Calculated properties

Crystal, System, Method, Remark, "IR band strength gained per cell, quoted for a single line with the same peak height [km/mol]"
α-cristobalite SiO2(101) with a single-silanol density of 4.9 nm⁻², "gain peak (mostly the antisymmetric C-H stretch of CH3 bonded to In) in the infrared difference spectrum (after less before, reacting groups only, field normal to the surface, 20 cm-1 line width) of the step Hf-O-H* + InMe3 → Hf-O-InMe2* + CH4 (earlier: HfCl4 binds at O-H and loses Cl as HCl, then H2O replaces the grafted group's Cl with OH, releasing HCl (three times)), simulation cell of 1.6 nm²", r2SCAN+rVV10, not checked against measurements; the product may have lower forms, 7.7
bare Mo(110), "gain peak (mostly the bend of CH bonded to two C and O) in the infrared difference spectrum (after less before, reacting groups only, field normal to the surface, 20 cm-1 line width) of the step AlMe2(OiPr) → AlMe(OiPr)* + Me*, 1.1 nm² cell", r2SCAN+rVV10, not checked against measurements; the product may have lower forms, 5.0